ZnS (space group F-43m, #216), cleavage on the (111) plane, cleaved between atomic layers 2.34 Å apart, one surface Zn-terminated and the other S-terminated by r2SCAN+rVV10 on r2SCAN geometries (remark: not checked against measurements; may be of another magnetic state) => σ_max of the rigid traction–separation curve (estimated at the r²SCAN peak position) 17.9 GPa
CdTe (space group F-43m, #216), cleavage on the (111) plane, cleaved between atomic layers 2.84 Å apart, one surface Cd-terminated and the other Te-terminated by r2SCAN+rVV10 on r2SCAN geometries (remark: not checked against measurements) => σ_max of the rigid traction–separation curve (estimated at the r²SCAN peak position) 8.57 GPa